Simulation summary

Formula & Symmetry & Theory & Result \\
\hline
Na4BN2Cl & P4/mmm & PBE & atomic volume 27 A^3/atom \\
SnPb5Ge6 & P-4m2 & PBE & crystal density 6.689 g/cm3; mean nearest-neighbor separation 2.769 Å; lattice constant a 4.530 Å; lattice constant c 19.24 Å; mean distance between the lead site and the 4 closest atoms 2.785 Å \\